When zinc nitride (space group C2/m, monoclinic) is calculated with r2SCAN meta-GGA, the mean distance from the Zn site to its first shell of neighbours is 2.182 Å.